Simulation summary

At the PET-OMat-S (machine-learned potential) level, TiV3Co4Si4 in Pm (+1.6% uniaxial strain along [100]) shows an energy relative to the unstrained cell of 2.045 meV/atom and a uniaxial stress, positive in tension of 3.362 GPa.

At the PBE+D3(BJ) level, Ga4Te2SeS in P3m1 (-1.6% uniaxial strain along [11-20]) shows an energy relative to the unstrained cell of 1.701 meV/atom and a uniaxial stress, positive in tension of -1.238 GPa.